With r2SCAN+U, we obtain for BiCu2O4 (C2/c, No. 15) a G of 48.5 GPa and an E-modulus of 132 GPa. With DFT-r2SCAN, we obtain for V6SiC3 (P21/m, No. 11) a volume per atom of 10.8 Å³ per atom. Calculations on TlNbI3Br2Cl (Cc, No. 9) with r2SCAN+rVV10 yield a volume per atom of 35.3 Å³ per atom. Calculations on Ag3In8Ga(221) (C2, No. 5) with DFT-PBEsol yield a surface energy of 0.67 J m⁻².